Computed values

r²SCAN predicts that BaLa3 in P4/mmm has a DOS at E_F of 1.03 per eV per atom.
r²SCAN predicts that Ag5Au3 in I-4m2 has a DOS at E_F of 0.25 per eV per atom.
r2SCAN+rVV10 gives As2GdTh in R-3m a DOS at E_F of 0.38 per eV per atom.
r²SCAN predicts that NbO4Ta in P2/c has a DOS at E_F of 0.12 per eV per atom.
r²SCAN gives Sc5RhIn4 in P4/mmm a DOS at E_F of 0.52 per eV per atom.
r²SCAN gives Rh7Te in Fm-3m a DOS at E_F of 0.94 per eV per atom.
r²SCAN predicts that NiSr4 in Pm-3m has a DOS at E_F of 0.69 per eV per atom.
r²SCAN gives GaRh4Zn2Zr in P4/mmm a DOS at E_F of 0.23 per eV per atom.
r²SCAN gives B2Nb5S2 in Cmce a DOS at E_F of 0.49 per eV per atom.
r²SCAN predicts that Rh2IrPt in P4/mmm has a DOS at E_F of 1.02 per eV per atom.
r²SCAN gives CaPdGa2Al in Imm2 a DOS at E_F of 0.37 per eV per atom.
r2SCAN+rVV10 predicts that Cu2SnTe4 in I-42m has a DOS at E_F of 0.55 per eV per atom.